Simulation summary

formula  space group  system  theory  remark  result
gas-phase silyl group transfer between MoOF4 and SiH4 producing MoO(SiH3)F3 and HF  -  -  transition-state theory with Eckart tunneling on PW6B95-D3(BJ)//ωB97X-D3(BJ) (ωB97X-V for some structures)  not checked against measurements  log₁₀ of the second-order rate constant (cm³ molecule⁻¹ s⁻¹) in the infinite-pressure limit at 100 °C -37.9; log₁₀ of the second-order rate constant (cm³ molecule⁻¹ s⁻¹) in the infinite-pressure limit at 200 °C -32.6; log₁₀ of the second-order rate constant (cm³ molecule⁻¹ s⁻¹) in the infinite-pressure limit at 300 °C -29.0; log₁₀ of the second-order rate constant (cm³ molecule⁻¹ s⁻¹) in the infinite-pressure limit at 400 °C -26.5
CH3CCH adsorbed on CsCl-type RuSi(110) with Ru/Si termination  -  -  rev-vdW-DF2  this method missed its lab check  adsorption energy (negative values indicate binding) -1.78 eV; ΔEf [CH4(g)/H2(g) reference] 3.05 eV
α-cristobalite SiO2(101) slab with 4.9 single Si–OH groups per square nanometer of surface  -  reaction O-SiH(NMe2)2* + OH → O-Si(NMe2)2* + H2O (hydrogen abstraction by a radical; following O-H* + SiH(NMe2)3 → O-SiH(NMe2)2* + HNMe2; the grafted Si is bonded to one O of the surface), periodic cell with a 1.63 nm² cross section  HSE06-D3(BJ)//r²SCAN+rVV10  not checked against measurements; no saddle was found  overall barrier for reaction and desorption, taken as the largest uphill energy difference from any earlier to any later state 0.22 eV
aqueous cleavage of the B-N bond of B(OH)2-NHBH2 (a cluster model of boron nitride) by water  -  model with 3 extra explicit waters, reacting associatively in pure water  LC-ωPBE-D3(BJ)/SMD//B3LYP-D4  this method missed its lab check  complexation free energy at 25 °C (reactant complex minus separated reactants) 20.0 kJ mol⁻¹; Gibbs free energy of the first transition state (B-O bond formation) relative to the separated reactants at 25 °C 52.8 kJ mol⁻¹; G(adduct intermediate) − G(separated reactants) at 25 °C 39.7 kJ mol⁻¹; G_rel of the second TS (B–N bond rupture with 4 H transfers, 25 °C, isolated reactants = 0) 100.2 kJ mol⁻¹; ΔG of the product complex vs. separated reactants (25 °C) -15.4 kJ mol⁻¹
Cl2 on fluorinated α-Al2O3(0001) with 15.3 bridging F/nm²  -  molecularly adsorbed at 0.73 per nm²  HSE06-D3//r²SCAN+rVV10  not checked against measurements  E_ads (negative for stable adsorption) -0.23 eV
wurtzite ZnO  P63mc  Si on Zn's site next to a vacancy of Zn, charge 0, atom: O with 1 Si at 1.67 Å and 3 Zn at 2.10 to 2.19 Å, 1.7 Å from the defect  PBEsol ΔSCF on r²SCAN geometries  such values missed their lab check  O 1s core-level binding energy shift from the defect-free crystal 1.21 eV
Ru  P63/mmc  jump of one solute Si atom into a neighboring Ru vacancy, 2.64 Å jump with fractional vector 0.33, 0.67, 0.5  PBEsol + a wind-force scattering model  the same calculation in r2SCAN missed its lab check; its sign is often wrong in transition metals  electron-wind parameter K = ρZ_wind for I ∥ jump vector, counted negative when the wind drives the atom along the electron flow 93 uOhm cm
Al(C2H5)3 adsorbed on Al-terminated θ-CuAl2(001) precovered with 1.1 acac per nm²  -  1.83 nm² cell, acac: acetylacetonate  rev-vdW-DF2  this method missed its lab check on clean surfaces; the surface itself rearranges; it may split as it lands; the clean surface's cell may differ in width  coverage-induced change in adsorption energy from the clean surface (positive if weaker) -0.21 eV